DFT results

Within r2SCAN, ordered GaP₀.₇₅As₀.₂₅ (I4̄2m, #121) is found to have an average volume per atom of 21 Å3/atom.

Within r2SCAN, TaTi₅ (P6/mmm, #191) is found to have an average volume per atom of 17 Å3/atom.